Q: What does DFT-PBEsol give for a (001) slab of RuIr (Pmma) (18.8 Å film)?
A: The E_vac − EF is 5.4 eV.

Q: What does r2SCAN+D3(BJ) give for vanadium incorporated on the hafnium sublattice in HfSnSe2Te2 (P-3m1) (1 in 4) (remark: doubtful)?
A: The DOS within ~0.4 eV of EF is 0.233 states/eV per atom, the net μ_spin per cell is 1.912 Bohr magnetons and the largest local magnetic moment (spin contribution) is 2.013 Bohr magnetons.